First-principles data

DFT-LDA gives AlGa5Si6P6 [Cm] a hole mass (harmonic mean over directions) of 0.255 m_e.
DFT-LDA predicts that CsRb2MgBr5 [Immm] (remark: doubtful) has a hole mass (harmonic mean over directions) of 2.273 m_e.
r²SCAN predicts that Cs2GeF2Br3Cl [Fmm2] (remark: doubtful) has a hole mass (harmonic mean over directions) of 1.146 m_e.
GGA-PBEsol gives MgCdZn3Te5 [Cm] a hole mass (harmonic mean over directions) of 0.228 m_e, a shear modulus (Hill average) of 18.34 GPa, a Young's modulus (Hill average) of 48.44 GPa, a Poisson's ratio (Hill average) of 0.321 and a longitudinal speed of sound in a polycrystal of 3.603 km/s.
LDA (VWN) predicts that Ba3Sr3S2Te2Se2 [P2/m] has a hole mass (harmonic mean over directions) of 0.425 m_e.
rVV10 gives a freestanding sheet of cobalt(III) chloride (CoCl3) [C2/m] (1-layer slab) a hole mass (harmonic mean over directions) of 3.715 m_e.
HSE gives Sn5GeSi6N16 [P1] (remark: doubtful) a hole mass (harmonic mean over directions) of 1.397 m_e.
rMS-RPBEl predicts that CaSnTeO6 [P312] has a hole mass (harmonic mean over directions) of 3.800 m_e.
GGA-PBEsol gives AgGaOS [P21/c] a hole mass (harmonic mean over directions) of 1.107 m_e.
r²SCAN predicts that SnGe2Te6 [C2/c] has a hole mass (harmonic mean over directions) of 0.489 m_e.
optB88-vdW predicts that HfZrSnS6 [R3] has a hole mass (harmonic mean over directions) of 0.946 m_e.
rev-vdW-DF2 gives SnGe3Se4S4 [P1] a hole mass (harmonic mean over directions) of 0.469 m_e and an energy of mixing from GeSeS and SnSeS in the Pc structure of 1.116 meV/atom.
rVV10 predicts that a freestanding sheet of 4H-silver iodide [P63mc] (1-layer slab) has a hole mass (harmonic mean over directions) of 0.555 m_e.
GGA-PBEsol gives Be3HgTe3S [R3m] a hole mass (harmonic mean over directions) of 0.270 m_e, a shear modulus (Hill average) of 29.78 GPa, a Young's modulus (Hill average) of 76.63 GPa, a highest zone-centre vibration of the computed cell of 494.3 cm⁻¹, an energy of mixing from Be3HgTe4 and Be3HgS4 in the P-43m structure of 49.33 meV/atom and a Poisson's ratio (Hill average) of 0.286.
r2SCAN+rVV10 gives CsPb2F5 [I4/mmm] a hole mass (harmonic mean over directions) of 0.913 m_e.
mTASK predicts that Cd4O2SeS [I-4] has a hole mass (harmonic mean over directions) of 0.455 m_e.